Computed values

monoclinic HfO2, point defect Au_i, charge +3, atom: Hf with 7 O at 2.01 to 2.28 Å and 1 Au at 2.64 Å, 2.6 Å from the defect; PBEsol ΔSCF on r2SCAN geometries (remark: such values missed their lab check, which had only other elements; the frozen core may make Hf's shifts 10 to 20% too large); EB(Hf 4f) − EB(Hf 4f, perfect crystal) 0.69 eV